formula	space group	functional	atomic volume [A^3/atom]
yttrium copper selenide YCuSe2	P2/m, no. 10	r2SCAN	23
ThCr2Si2-type LuIr2Si2	-	r2SCAN	16